DFT results

the gas-phase reaction Zr(NMe2)3(OSiH3) → Zr(NMe2)3 + OSiH3 by ωB97M-V//PBE0-D3(BJ) (remark: not checked against measurements) → bond dissociation enthalpy, ΔH_298 566.7 kJ/mol, ΔG (298 K, 1 bar) 519 kJ/mol, ΔG (500 K, 1 bar) 483 kJ/mol, ΔG (700 K, 1 bar) 447 kJ/mol
amorphous InGaZnO4 quenched at 3 K/ps, O atom (bonded to 1 In and 3 Zn at 1.97 to 2.12 Å), defect-free, quenched sample 1 by r2SCAN (remark: such values missed their lab check; a learned potential made the glass) → electric quadrupole coupling constant C_Q of the O-17 nucleus 2.67 MHz, ηQ 0.76
product-side complex on the gas-phase ligand-exchange pathway from TiCl4 + AlH3 to TiHCl3 + AlH2Cl, singlet by ωB97X-D3(BJ) → order of the additional chlorine-aluminum bond between the two reacting species from Mayer analysis 0.71, sum of Hirshfeld atomic charges Σq over the fragment from reactant 1 -0.11 e
one W atom on a free-standing InSe monolayer missing one Se atom from its upper face, at its deepest site by r2SCAN+rVV10 → z − z_mid, with z_mid the mid-plane of the sheet 0.02 Å, q_Bader(W) 0.06 e, Hirshfeld spin population of W, N↑ − N↓ 1.46 μ_B, N↑ − N↓ 2 μ_B, minimum W–In separation 2.68 Å, minimum W–Se separation 2.83 Å
adsorbed CH3C(CH3)O on Ir(111) by optB88-vdW//rev-vdW-DF2 (remark: the same calculation in rev-vdW-DF2 missed its lab check on binding energies) → adsorption free energy in the harmonic approximation at 200 °C and 10 Pa 0.63 eV, adsorption free energy in the harmonic approximation at 300 °C and 10 Pa 0.92 eV, adsorption free energy in the harmonic approximation at 400 °C and 10 Pa 1.21 eV
Si dangling bond (backed by three O) with P in place of the Si near the interface of SiO2 on Si0.75Ge0.25(110) strained to Si, 4.3 Å into the amorphous SiO2 from interface 2 by HISS (remark: one site in one model; not checked against measurements) → passivation reaction energy (negative if exothermic) exchanging atoms with black P and Si (Fermi level at mid-gap of Si0.75Ge0.25) 0.87 eV
Si0.5Ge0.5(100)-p(2×2) (bare surface, buckled dimers), methylsilane adsorbed, 1.22 nm² cell, gas at 10 Pa by transition-state theory on r2SCAN+rVV10 (remark: not checked against measurements; one random arrangement of the alloy) → log10 θ_mol,eq (fractional, non-reactive) at 250 °C -6.1
tellurium-doped HfO2 in the polar Pca2_1 phase, Te on 6.25% of cation sites, stress-free, one quasi-random Hf30Te2O64 cell, single domain, axis 1 the long one and 3 along the polarization as counted from fluorite by HSE06 (remark: not checked against measurements) → stiffness coefficient C11 357 GPa, stiffness coefficient C22 393 GPa, stiffness coefficient C33 391 GPa, stiffness coefficient C23 125 GPa, stiffness coefficient C13 104 GPa, stiffness coefficient C12 139 GPa